Calculated properties

thermal ALD of Cu on Cu(111) from Cu(P(CH3)3)(acac), then CH3CH2OH, doses: 10 Pa for 2 s then 100 Pa for 10 s, with 5 s purges, acac: acetylacetonate
functional: a mean-field microkinetic model on optB88-vdW//rev-vdW-DF2 (worse than guessing on published processes)
remark: this model missed its lab check; the model has no sink for the precursor's carbon, so any that stays limits growth; unlimited, CVD-like growth from an endless supply of gas, with solid C favoured
net number of Cu atoms deposited per unit area per cycle at 400 °C: 45 atoms/nm²

wurtzite GaN (P63mc), B on Ga's site next to interstitial F, charge -1, C3v symmetry, local vibrational mode: the highest of 7, shared by the defect's B and F
functional: HSE06 at r2SCAN's lattice
mode frequency (harmonic): 1187 cm^-1

corundum (Al2O3), nearest-neighbor N_O–V_O pair, net spin 0 μB at charge +1 and 1 μB at charge 0
functional: HISS
remark: such values missed their lab check
lattice relaxation energy in charge state +1, starting from the relaxed structure of charge state 0: 1.62 eV
Huang–Rhys factor on the q = +1 potential energy surface, starting from the q = 0 structure: 27
ħΩ (charge +1, +1/0 configuration coordinate): 53 meV
lattice relaxation energy in charge state 0, starting from the relaxed structure of charge state +1: 1.61 eV
Huang–Rhys factor on the q = 0 potential energy surface, starting from the q = +1 structure: 26
ħΩ (charge 0, +1/0 configuration coordinate): 53 meV

the reaction BH3* + Cl* → BH2* + HCl* on Mo(321) precovered with 7.2 Cl per nm², 1.11 nm² cell
functional: rev-vdW-DF2
remark: the layer rearranges into a higher form than its reference, and a lower one may exist
stretched B-H bond length in the TS geometry (bond breaking): 1.94 Å
transition-state H–Cl distance for the bond being formed: 1.37 Å
imaginary frequency of the transition state (magnitude, rigid slab): 135 cm^-1
net Bader charge on the adsorbate in the activated complex: -0.91 e
zero-point energy contribution to the forward activation barrier: -0.12 eV

α-cristobalite SiO2(101) with 4.9 single silanols per nm², reaction O-Co(C5H5)* + H2S → O-Co(SH)* + CpH (co-reactant's ligand exchange; following O-H* + CoCp2 → O-Co(C5H5)* + CpH; the grafted Co is bonded to one O and one OH of the surface), 1.63 nm² cell
functional: r2SCAN+rVV10
remark: not checked against measurements; its electronic state is in doubt; the reference surface isn't in its lowest form
adsorption energy prior to reaction, negative for binding: -1.05 eV
energy of the separated products relative to the separated reactants: 0.18 eV
E_rxn at the most stable site found (separated products vs. separated reactants): 0.04 eV
reaction energy excluding product desorption (separated reactants to adsorbed products): -0.87 eV

NiAl (Pm-3m), I_i center, another low site, I takes a site of Al and pushes that atom out, I next to 8 Ni and 7 Al, one Al atom moved from its own site to a site of Ni, host Ni displaced off the lattice sites, 0.19 Å from the nearest ideal Al site
functional: r2SCAN+rVV10 on rescaled r2SCAN geometries
remark: not checked against measurements; the lowest interstitial has a host atom off its site, which may take a high barrier to reach; the small cell strains the interstitial, raising its energy
ΔE vs. r2SCAN ground-state site (I coordinated by 9 Ni + 6 Al, one Al relocated to the Ni sublattice, off-site host Ni), excl. ZPE: 0.17 eV

unmodified AlN (10-10) surface, ordered monolayer of the amine C6H7N (R-NH2 → RNH2*, R = phenyl), 4.32 molecules per nm², 2 per cell
functional: r2SCAN+rVV10 on rev-vdW-DF2 geometries
remark: not checked against measurements; protons moved, so the layer isn't quite the equation's product
reaction energy per molecule relative to the uncoated surface and gas-phase molecules (negative = favorable): -3.09 eV

bilayer of GaSe-type In2SeTe (Se-In-In-Te from the bottom) on GaSe-type In2SeTe (Te-In-In-Se from the bottom) with its upper layer shifted 1/6 of the cell's long diagonal from AbbA AbbA stacking, sites lettered from the bottom, anions in capitals, AbbA BccB is at 1/3
functional: r2SCAN+rVV10
remark: not checked against measurements
relative stacking energy (AbbA BccB set to zero): 69.93 meV per unit cell
spacing of the atomic planes bounding the van der Waals gap: 3.553 Å
potential step ΔV (upper minus lower vacuum): 4.5 mV

gaseous AlCl(NMe2)2, name: chlorobis(dimethylamido)aluminium
functional: binary-encounter-Bethe (BEB) theory on G0W0 levels//ωB97X-D3(BJ)
remark: not checked against measurements
electron-impact TICS at 70 eV: 23.3 Å²
electron-impact TICS at 100 eV: 22.5 Å²
electron-impact TICS at 200 eV: 17.6 Å²
electron-impact TICS at 500 eV: 10.2 Å²
electron-impact TICS at 1000 eV: 6.14 Å²

SiH2Br* → SiHBr* + H* on Si-terminated HfSi(210) (b < c < a)
functional: optB88-vdW//rev-vdW-DF2
remark: the same calculation in rev-vdW-DF2 missed its lab check
activation barrier relative to the adsorbed reactant: 0.44 eV

SiCl3OC(CH3)(CHC(CH3)(O)) adsorbed on Ni/Si-terminated NiSi(010) (axes b < a < c)
functional: detailed balance with unit sticking on rev-vdW-DF2
remark: this method missed its lab check on binding energies; a lower, chelated state may have been missed
lg(k_des/s⁻¹) at T = 200 °C: -5.3
lg(k_des/s⁻¹) at T = 300 °C: -0.9
lg(k_des/s⁻¹) at T = 400 °C: 2.2

AlN in the NaCl (B1) structure containing 12.5% magnesium and 4.17% tungsten on the metal sites, stress-free, one quasi-random Al40Mg6W2N48 cell
functional: r2SCAN+rVV10
remark: not checked against measurements
lattice constant a: 4.088 Å

excess Ni atom in non-crystalline Al2SiO5, charge 0, mean over cells
functional: DFT (r2SCAN)
remark: not checked against measurements; a learned potential made the glass
energy barrier to migrate 10 Å from the most stable site: 1.64 eV

m-ZrO2, nearest-neighbor Mg_Zr–N_O pair, charge +3, at a 3-fold site of O, C1 symmetry
functional: DFT (r2SCAN)
mean separation of the defect's nitrogen atom from 2 neighbouring oxygen atoms: 1.269 Å
total spin magnetic moment: 0 μB

fifth transition state in the aqueous cleavage of the Si-N bond of Si(NHSiH3)(NH2)2-NHSiH3 (a cluster model of silicon nitride) by HF2⁻ with NH4⁺, 3 further explicit waters, etchant at 1 mol/L, its parts already together, associative path; at this point: H transfer
functional: B3LYP-D4/C-PCM
length of the Si–N bond to the leaving group: 1.971 Å
imaginary frequency magnitude: 1012 cm^-1

layered hexagonal (held flat) AlN with Mg on 12.5% of the cation sites and Zr on 12.5% of the cation sites, with the dopants filling whole columns along c, stress-free, Al36Mg6Zr6N48 cell
functional: DFT (r2SCAN)
remark: not checked against measurements
total energy relative to the wurtzite structure: 163.1 meV per formula unit

the reaction Ta(CH3OH)(CH3O)4(NH)* → Ta(CH3O)4(NH)* + CH3OH* on N-terminated ε-TaN(10-11)
functional: optB88-vdW//rev-vdW-DF2
remark: the same calculation in rev-vdW-DF2 missed its lab check; an earlier saddle may be higher; no saddle was found on the path
maximum energy along the proposed reaction path, relative to the adsorbed reactant: 0.12 eV

reaction 3 WOF4(g) + 3/2 CH3CH(CH3)OH(g) → W(s) + 2 WF6(g) + 9/2 CO(g) + 6 H2(g)
functional: rev-vdW-DF2
remark: this method missed its lab check, putting depositions too far uphill
electronic reaction energy ΔE_r: 9.90 eV
Gibbs free energy of reaction at 200 °C and 1 bar partial pressure of each gas: 3.56 eV
Gibbs free energy of reaction at 300 °C and 1 bar partial pressure of each gas: 2.53 eV
Gibbs free energy of reaction at 400 °C and 1 bar partial pressure of each gas: 1.49 eV

rhombohedral InGaZnO4 (R3m) with V substituting for 11.1% of the In (1.4×10²¹ dopants per cm³), crystal with Ga and Zn in separate layers, periodic array of neutral dopants, at the undoped r2SCAN lattice, site symmetry m, no spin-orbit coupling
functional: DFT (r2SCAN)
remark: not checked against measurements; another form is close in energy, and other methods may prefer it; the relaxation didn't fully converge
shift of the valence band maximum on doping, referenced to the host atomic cores: -0.002 eV
band-unfolding weight of the VBM state: 99 %
V character of the VBM: 0.1 %
minority-spin VBM minus majority-spin VBM: 0.002 eV
doping-induced conduction band edge shift (aligned at the host cores): 0.110 eV
remaining spectral weight at the bottom of the conduction band: 95 %

In-Ga-Zn oxide (amorphous, 1:3:2 metal atomic ratio), O atom (bonded to 2 Ga and 1 Zn; 3.43 Å from the defect) at an O vacancy holding one H (charge +1; as H on metal; the missing O was bonded to 2 In and 1 Ga; nearest metals In at 1.9 Å, In at 2.1 Å, Ga at 2.8 Å, Zn at 3.3 Å and Ga at 3.4 Å)
functional: LAK on r2SCAN geometries
remark: such values missed their lab check; a learned potential made the glass
C_Q (e²qQ/h) of ¹⁷O: 5.25 MHz

rutile SnO2, Ga_Sn center, net spin 2 μB at charge +1 and 1 μB at charge 0, in a metastable form at charge 0
functional: DD-r2SCAN
remark: from an extrapolated curve; such barriers missed their lab check, and real ones can be far lower
classical barrier for electron capture at charge state +1 (configuration-coordinate diagram): 0.40 eV
nonradiative electron capture barrier in the Marcus approximation, charge state +1 before capture: 0.43 eV
classical barrier to hole trapping by the defect in charge state 0, from configuration-coordinate curves: 0.01 eV
activation barrier for capture of a hole at charge 0, Marcus model: 0.02 eV

H-Ge(110) surface with each top Ge atom singly terminated, etch step (*Ge)(*GeH)2Ge(OCH3) + HCl(g) → (*Ge)(*GeH)GeCl(OCH3) + *GeH2 (HCl breaking the Ge-Ge chain bond), 1.36 nm² cell
functional: RPBE//r2SCAN+rVV10
remark: r2SCAN+rVV10 missed its lab check on barriers
E_a (from the adsorbed state): 1.86 eV
transition-state energy minus the sum of the isolated reactant energies: 1.89 eV
E_a (reverse): 0.57 eV

4H-SiC, nearest-neighbor Cl_C–F_i pair, 4H polytype, charge +1, spin 1/2, on the hexagonal site of C, about C1 symmetry, nucleus: C with 4 Si at 1.84 to 1.91 Å, 1.84 Å from the atom with the most spin
functional: hybrid DFT (HSE06)
¹³C isotropic hyperfine parameter a_iso: 25.3 MHz
anisotropic ¹³C HFC A_aniso (A∥ = A_iso + 2A_aniso): 1.24 MHz
Voronoi spin population of the atom: 0.025 electrons
s-orbital spin population in the atom's PAW sphere: 0.003 electrons

tetragonal (P42/nmc) HfO2 with Y on 6.25% of the cation sites and compensating vacancies on 1.56% of the O sites, clamped to the polar phase's (001) plane at -2% biaxial strain, in its own lowest orientation, one quasi-random Hf30Y2O63 cell
functional: DFT (PBEsol)
remark: the same calculation in r2SCAN+rVV10 missed its lab check
relative energy with respect to the ferroelectric Pca2_1 film: 29.7 meV per formula unit